Simulation summary

1. N dangling bond (backed by three Ga) near the interface of Si₃N₄ on the polar faces of GaN, 0.8 Å into the GaN from interface 2, the N face, (000-1), of GaN against Si3N4, total charge +1, reaction: N-H + H on an anion → bare N + H2: HISS (remark: one path at one site in one model; a lower spin state wasn't relaxed; not checked against measurements) E(initial) − E(neutral DB) − E(H₂, gas) − E(hole at GaN VBM) -6.41 eV